Computed values

Task: estimate the DFT (r2SCAN) result for La2CuAl3 (space group Cm) (remark: doubtful).
Answer: ρ(300 K) 67.9 μΩ cm

Q: What does DFT (r2SCAN) give for SnGeSeTe (space group R3m) ((0001) in-plane biaxial strain of +3%)?
A: The out-of-plane strain ε_⊥ for the (0001) orientation is -3.594 %.

Task: estimate the vdW-DF2 result for Zn4S3Te (space group P-4m2).
Answer: ΔH_f -0.81 eV per atom

Q: What does DFT (r2SCAN) give for NaLi5H4At2 (space group C222)?
A: The volume is 16.1 A^3/atom.

Q: What does DFT (LDA) give for Ti6Sc2O (space group P-3m1)?
A: The near-Fermi-level density of states (DOS, window half-width ≈ 0.2 eV) is 1.038 states/eV per atom.

Q: What does DFT (r2SCAN) give for In4PAs3 (space group P-4m2) (remark: without LO-TO splitting)?
A: The ω_max(Γ) is 306 cm⁻¹.

Q: What does DFT (PBEsol) give for Zn2HfO4 (space group Fd-3m)?
A: The lowest zone-centre optic mode frequency (negative when imaginary) is 105.6 cm⁻¹, the mean electronic dielectric constant ε_∞ is 4.528, the Tr(κ_L)/3 at 300 K is 8.007 W/mK, the isotropic average of the lattice thermal conductivity tensor at 300 K in the absence of isotopic disorder is 8.059 W/mK, the polarization-averaged long-wavelength refractive index is 2.128 and the birefringence Δn (n_e − n_o) is 0.000.

Q: What does DFT (PBEsol) give for AgTlSe2 (space group R-3m)?
A: The near-Fermi-level density of states (DOS, window half-width ≈ 0.2 eV) is 0.639 states/eV per atom and the mean Fermi velocity ⟨v_F⟩ is 5.580 10⁵ m/s.

Q: What does hybrid DFT (HSE06) give for LaSc3 (space group P-6m2)?
A: The calculated E_g is 0.00 eV.

Q: What does vdW-DF-C09 give for K4H2O2BrCl (space group Pm)?
A: The volume is 21.2 A^3/atom.

Task: estimate the DFT (r2SCAN) result for Cs2Sn2O3 (space group R-3m).
Answer: calculated min. direct gap 1.297 eV

Q: What does PET-OMAD-S (machine-learned potential) give for Y2PtSi (space group Amm2)?
A: The ΔH_f is -1.07 eV per atom.

Task: estimate the HSE03 result for RuCoNiAl3 (space group P4mm) (-2% biaxial strain in the (110) plane).
Answer: near-Fermi-level density of states (DOS, window half-width ≈ 0.2 eV) 0.212 states/eV per atom, E(ε) − E(0) 13.63 meV per atom and average of the two in-plane principal stresses (tension taken as positive) -9.458 GPa

Task: estimate the DFT (LDA) result for KPbSb (space group P63mc).
Answer: volume 34.9 A^3/atom

Task: estimate the DFT (PBEsol) result for Ag2ZnSiSe2S2 (space group C2).
Answer: electron effective mass 0.14 m_e

Task: estimate the HISS result for Cu3AsTe4 (space group I-42m) (+1% uniaxial strain along [100]).
Answer: calculated E_g 0.00 eV

Task: estimate the DFT (PBEsol) result for Be2Zn3Se4Te (space group R3m).
Answer: ΔH_f -0.61 eV per atom

Task: estimate the hybrid DFT (HSE06) result for NiLi7 (space group Fm-3m) (keeping the NiAg7 lattice).
Answer: net spin moment 0.07 μB/atom

Task: estimate the r2SCAN+SOC result for PtPdSi4 (space group P4/mmm) (under 15 GPa).
Answer: near-Fermi-level density of states (DOS, window half-width ≈ 0.2 eV) 0.193 states/eV per atom

Task: estimate the DFT (PBEsol) result for TiCoSb (space group P4/nmm).
Answer: near-Fermi-level density of states (DOS, window half-width ≈ 0.2 eV) 0.491 states/eV per atom, G_H 58.72 GPa, Young's modulus E in the Hill approximation 155.2 GPa, elastic stiffness constant C11 210.4 GPa, elastic stiffness constant C12 102.1 GPa and elastic stiffness constant C13 103.0 GPa
Measurements on TiCoSb (half-Heusler, F-43m) find a Young's modulus of 196 GPa (polycrystal, spark plasma sintered, PEM).

Task: estimate the rSCAN result for Na2SnZrSeS3 (space group Pm) (remark: doubtful: it includes the strain energy of another functional's geometry).
Answer: mixing energy relative to Na2SnZrSe4 and Na2SnZrS4 in the P2/m structure 5.392 meV per atom

Task: estimate the GAM result for VRh2Ni (space group P4/mmm) (keeping the TiRh2Ni lattice).
Answer: lowest zone-centre optic mode frequency (negative when imaginary) 154.2 cm⁻¹

Task: estimate the DFT (PBEsol) result for Ca4Mg2Te5S (space group C2/m) (remark: doubtful).
Answer: electron effective mass 0.37 m_e

Task: estimate the RPA@r2SCAN result for PdAuNiSn2 (space group P3m1).
Answer: ΔH_f -0.27 eV per atom